DFT results

Compound	Space group	Method	Mean atomic volume [Å3/atom]
Sc4Hf2C5	C2/m	PBEsol	14
BaCu2SiS4	I-42m	r2SCAN	21
Ga16Sn7GeO40	Pmm2	r2SCANh	12
LiZr3Pd2N	P4/mmm	r2SCAN	16